Within r2SCAN+rVV10, hexagonal RaSnO3 (P63/mmc, No. 194) is found to have a bulk modulus of 137 GPa.
orthorhombic Sr2TaO4Cl (Pbcm, No. 57) was studied in r²SCAN, where its bulk modulus equals 51 GPa.
CsYZnTe3 (Cmcm) was studied in r2SCAN+rVV10, where its bulk modulus equals 23 GPa.
orthorhombic ZrTa2C3 (Fddd, No. 70) was studied in r²SCAN, where its bulk modulus equals 302 GPa.